a (1 0 0)-oriented PbSi₂C₃ surface in Imm2 (thickness t = 8.2 Å) was studied in HSE06 (remark: doubtful: the step to a band edge, which was taken from another method's bands, may not hold here), where its calculated Eg equals 0.57 eV. Within HSE03, InAlGaAs₃ in C222₁ is found to have a calculated Eg of 1.26 eV.